PBEsol ΔSCF on r2SCAN+rVV10 geometries predicts that a surface W atom (bonded to 10 W, and to 2 C of the adsorbate; 0.1 Å above the adsorbate-free surface's top heavy atom; one of 2 alike) beside the adsorbed product of the step CoCp2 → Co(C5H5)* + C5H5* on pristine tungsten (110) substrate (coverage 0.88 × 10¹⁴ cm⁻²) (remark: its lab check passed, but had no case like this; the product may have lower forms) has a binding energy of the W 4f7/2 photoemission line (zero at the Fermi level, calibrated using one measured line) of 31.26 eV and a W 4f7/2 binding energy shift relative to the substrate peak of -0.13 eV.